First-principles data

optB88-vdW predicts that Ge3SSeTe in Cm (+1.6% uniaxial deformation along [001]) has a computed Eg (direct) of 0.166 eV. HSE gives In2PI in P-6m2 (at a pressure of 2 GPa) a computed Eg (direct) of 0.639 eV. HSE06@PBE gives Li4C2PN3 in Amm2 (+2.4% strain along the [001] axis, no transverse cell relaxation) a computed Eg (direct) of 3.099 eV. HSE06@PBE gives SrK2H2Br2 in P4/mmm (at a pressure of 2 GPa) a computed Eg (direct) of 3.956 eV.